Simulation summary

formula  case  theory  remark  absolute IR intensity A per cell (E-field perpendicular to the surface) [km/mol]
alpha-cristobalite SiO<sub>2</sub> (101) surface carrying 4.9 × 10¹⁴ single silanols/cm²  band of the antisymmetric Hf-O stretch of O bonded to two Hf (mixed with the motion of the slab's own bonds; one mode per cell) at the reacting site after the step Hf-O-H* + HfCl4 → Hf-O-HfCl3* + HCl (earlier: HfCl4 binds at O-H and loses Cl as HCl, then H2O replaces the grafted group's Cl with OH, releasing HCl (three times)), supercell cross-section 1.6 nm²  r2SCAN+rVV10  not checked against measurements; the product may have lower forms; less sure, as it couples to atoms that were held  37